Formula	Symmetry	Case	Method	Remark	Result
anatase TiO$_2$ co-doped with 1 La and 1 Sb on Ti sites per 8 formula units	-	most stable of the configurations tested, unstressed, P1 space group, axes in the ideal anatase setting with a ≤ b	r2SCAN+rVV10	not checked against measurements; the cell is polar, so this may be a frozen ferroelectric's response; includes local shifts around the defects	polarization estimated from nominal ionic charges 11.7 μC cm⁻²
amorphous indium gallium oxide with an atomic In:Ga ratio of 2:1	-	O atom (bonded to 3 In and 1 Ga; 3.28 Å from the defect) at an O vacancy (charge 0; the missing O was bonded to 4 In; nearest metals In at 1.9 Å, In at 2.1 Å, In at 2.2 Å, In at 2.6 Å and In at 3.6 Å)	r2SCAN meta-GGA	such values missed their lab check; a learned potential made the glass; it may ionize in a larger cell	¹⁷O C_Q 1.57 MHz; asymmetry η$_Q$ of the quadrupole coupling tensor 0.56
elemental silicon	No. 227	positive (interstitial-type) Frank partial with an Cr interstitial, Burgers vector 1/3⟨111⟩, line along ⟨110⟩, fault plane (111), core structure: 5/7 ring, with every atom fourfold, one defect per 15.4 Å of line	dielectric-dependent r2SCAN hybrid on r2SCAN geometries	the same calculation in r2SCAN missed its lab check	binding energy to the dislocation in charge state +1 (positive = attractive) 0.42 eV
isolated Ga⁰–Se⁰ atom pair	-	collision: head-on, energy: CM frame, electronic state: lowest found	scalar-relativistic PBE0	not checked against measurements	closest-approach distance at 1 eV 1.690 Å; closest-approach distance at 3 eV 1.624 Å; closest-approach distance at 10 eV 1.476 Å; closest-approach distance at 30 eV 1.274 Å; closest-approach distance at 100 eV 1.017 Å; closest-approach distance at 300 eV 0.803 Å
HI adsorbed on amorphous HfO2 with 6.7 OH per nm²	-	coverage 0.84 per nm², intact	r2SCAN+rVV10	one small patch, and a learned potential made the glass; at best metastable, as a reacted form is lower in r2SCAN+rVV10	slab deformation energy 0.02 eV; adsorbate deformation energy 0.00 eV; interaction energy of the deformed adsorbate and surface -0.56 eV; dispersion component of the adsorption energy from the nonlocal correlation functional -0.27 eV; change in zero-point energy upon adsorption 0.03 eV; top harmonic vibrational wavenumber of the adsorbate 2266 1/cm
amorphous indium gallium zinc oxide with In:Ga:Zn = 1:3:6	-	-	DD-PBE0	a learned potential made the glass; larger cells give narrower gaps	calculated band gap with tail states 3.70 eV
β-trisilicon tetranitride	-	Ti replacing Si	r2SCAN meta-GGA	this charge state isn't settled	Bader charge on Ti for defect charge state q = -2 1.70 e
reaction Ru(cymene)(chd)(g) → Ru(s) + cyclo[C(C(CH2)(CH3))CHCHC(CH3)CHCH](g) + C6H6(g) + 2 H2(g)	-	chd: 1,3-cyclohexadiene, cymene: p-cymene	r2SCAN+rVV10//rev-vdW-DF2	this method missed its lab check, putting depositions too far uphill	ΔE$_{el}$ for the reaction 0.73 eV; Gibbs free energy of reaction at 200 °C and 1 bar partial pressure of each gas -1.86 eV; Gibbs free energy of reaction at 300 °C and 1 bar partial pressure of each gas -2.31 eV; Gibbs free energy of reaction at 400 °C and 1 bar partial pressure of each gas -2.75 eV
a-InGaZnO (In:Ga:Zn = 5:1:3)	-	O atom (neighbours Ga at 1.88 Å (which has 3 O), Ga at 1.91 Å (4 O), Zn at 2.10 Å (5 O), In at 2.33 Å (5 O); 2.9 Å from the defect) at an O vacancy (charge +1; the missing O was bonded to 1 Ga and 2 Zn; nearest metals Ga at 1.8 Å, Zn at 2.0 Å, Zn at 2.2 Å, In at 2.9 Å and Ga at 3.4 Å)	r2SCAN meta-GGA	not checked against measurements; a learned potential made the glass; this form is never the stable one in HSE06	¹⁷O isotropic hyperfine coupling constant -33.1 MHz; principal ¹⁷O HFCC (smallest in magnitude) -25.4 MHz; ¹⁷O hyperfine principal value (intermediate in magnitude) -25.6 MHz; ¹⁷O hyperfine coupling A$_{zz}$ (largest-magnitude principal value) -48.2 MHz
isolated Cu adatom at an Mg-alloyed A-type step edge on Cu(111) (Mg in alternate edge sites)	-	-	transition-state theory on RPBE with r2SCAN+rVV10's prefactor	the same calculation in r2SCAN+rVV10 missed its lab check on barriers; the adatom is metastable, as it's lower once it enters or rearranges the surface; the added element's arrangement is assumed; the prefactor is assumed, and may be tenfold off	frequency per pathway of exchange descent at the step edge at 25 °C 4.5e+08 s⁻¹; frequency per pathway of exchange descent at the step edge at 100 °C 2.4e+09 s⁻¹; frequency per pathway of exchange descent at the step edge at 250 °C 1.6e+10 s⁻¹; frequency per pathway of exchange descent at the step edge at 400 °C 4.8e+10 s⁻¹
zinc-blende Ge$_{0.5}$Si$_{0.5}$	No. 216	Mg replacing Ge, using elemental reference phases for the atomic chemical potentials	rev-vdW-DF2 with HSE06 band edges	not checked against measurements	defect formation energy E^f for a mid-gap Fermi level 2.19 eV; stable charge state q at midgap E$_F$ -1 e
W(110) with a terrace Cl density of 3.5 per nm²	-	etch step *WO2 + *Cl → WO2Cl(g) (the W is an adatom, and takes Cl from the terrace), 1.13 nm² supercell	r2SCAN+rVV10	the open-shell product is less sure	ZPE correction to ΔE$_r$ to the separated products -0.04 eV
HfF$_4$(100) plus one HfF$_4$ unit	-	reaction Hf* + 4 F* → HfF4(g) at the added Hf atom (originally bonded to 6 F), 1.52 nm² supercell	rev-vdW-DF2//r2SCAN+rVV10	not checked against measurements	desorption energy of the volatile etch product 1.39 eV
substitutional Cl at one Se site next to a vacant Se site in the same Se plane of freestanding single-layer 2H-WSe$_2$	-	-	r2SCAN+rVV10+SOC	such values missed their lab check	(+1/0) defect level above the top of the valence band 0.39 eV; (+1/0) defect level below the bottom of the conduction band 1.02 eV; vacuum-referenced (+1/0) charge transition level -4.70 eV; (0/-1) defect level above the top of the valence band 1.30 eV; (0/-1) defect level below the bottom of the conduction band 0.12 eV; vacuum-referenced (0/-1) charge transition level -3.79 eV
melt-quenched amorphous InGaZnO$_4$ (quench rate 270 K/ps)	-	9 non-hydroxyl O atoms (those within 4 Å of the defect) at interstitial H (charge -1; as a hydroxyl; nearest metals Zn at 2.4 Å, Zn at 2.5 Å, Ga at 2.5 Å, Zn at 2.9 Å and Zn at 3.1 Å)	r2SCAN meta-GGA	not checked against measurements; a learned potential made the glass; metals trap two of the electrons, and in HSE06 such forms are almost never as stable as charge +1; without the cell's charged background, about 0.2 eV higher per unit of positive charge	mean initial-state O 1s core-level shift (CLS) in binding energy vs. the same atoms without the defect 0.14 eV
PhMe adsorbed on Mo(110)	-	-	detailed balance with unit sticking on RPBE//rev-vdW-DF2	the same calculation in rev-vdW-DF2 missed its lab check on binding energies	desorption rate constant at 200 °C, log10(k/s⁻¹) 9.7; desorption rate constant at 300 °C, log10(k/s⁻¹) 11.2; desorption rate constant at 400 °C, log10(k/s⁻¹) 12.3
the gas-phase dissociative electron attachment e⁻ + dmp → (CH3)2NCH2CH2⁻ + CH2	-	parent molecule: 3-dimethylaminopropyl radical	CCSD(T)//ωB97X-D3(BJ)	not checked against measurements	thermodynamic threshold energy at 0 K 3.92 eV
gaseous MoF5(NHMe)	-	name: pentafluoro(methylamido)molybdenum	ωB97M-V//ωB97X-D3(BJ)	-	N 2p character of the orbital vacated on vertical ionization 55 %; F 2p character of the orbital vacated on vertical ionization 15 %; Mo 4d character of the orbital vacated on vertical ionization 14 %; H 1s character of the orbital vacated on vertical ionization 9 %; C 2p character of the orbital vacated on vertical ionization 5 %; rms radius of the orbital vacated by ionization without geometry relaxation 1.7 Å
4H-SiC	P63mc	F on C's site next to interstitial N, 4H polytype, charge +1, spin 1/2, on the hexagonal site of C, about Cs symmetry, nucleus: Si with 1 N at 1.78 Å and 3 C at 1.86 to 1.87 Å, 1.78 Å from the atom with the most spin	r2SCAN on HSE06 geometries	a lower, rearranged state exists	net spin within the atom's Voronoi cell -0.002 electrons
gas-phase dissociative ionization e⁻ + ZrCl3(StBu) → ZrCl3⁺ + StBu + 2 e⁻	-	-	PBE0-D3(BJ)//ωB97X-D3(BJ)	not checked against measurements	thermodynamic threshold energy at 0 K 11.43 eV
amorphous gallium zinc oxide with an atomic Ga:Zn ratio of 1:5	-	Zn atom (neighbours O at 1.90, 1.91, 1.96 and 2.03 Å; nearest metal Zn at 2.81 Å; 4.6 Å from the defect) at an O vacancy (charge +1; the missing O was bonded to 2 Ga and 1 Zn; nearest metals Ga at 1.8 Å, Ga at 2.0 Å, Zn at 2.6 Å, Zn at 3.0 Å and Zn at 3.4 Å)	HSE06 on r2SCAN geometries	a learned potential made the glass; this form is never the stable one in HSE06	local s spin magnetization inside the PAW sphere 0.004 electrons; p-orbital spin population in the atom's PAW sphere 0.006 electrons; d component of the site-projected spin magnetisation (PAW sphere) 0.003 electrons
wurtzite AlN with La on 16.7% of the cation sites, with the dopants confined to every second basal plane	-	stress-free, Al40La8N48 cell, single domain	r2SCAN+rVV10	not checked against measurements	elastic stiffness coefficient c11 (Voigt notation) 281 GPa; elastic stiffness coefficient c12 (Voigt notation) 120 GPa; elastic stiffness coefficient c13 (Voigt notation) 100 GPa; elastic stiffness coefficient c33 (Voigt notation) 319 GPa; elastic stiffness coefficient c44 (Voigt notation) 63 GPa
ionizing collision of an electron with a free BiBr molecule yielding Bi + Br⁺ + 2e	-	-	ωB97M-V//ωB97X-D3(BJ)	not checked against measurements	thermodynamic threshold energy at 0 K 14.31 eV
amorphous In-Ga-Zn oxide (In:Ga:Zn = 1:1:2)	-	O atom (bonded to 3 In; 3.33 Å from the defect) at an O vacancy (charge +2; the missing O was bonded to 1 In, 1 Ga and 2 Zn; nearest metals Zn at 2.4 Å, In at 2.4 Å, Zn at 2.6 Å, Ga at 2.8 Å and Ga at 3.6 Å)	LAK on r2SCAN geometries	such values missed their lab check; a learned potential made the glass; includes a lasting rearrangement of the glass	¹⁷O C_Q 2.83 MHz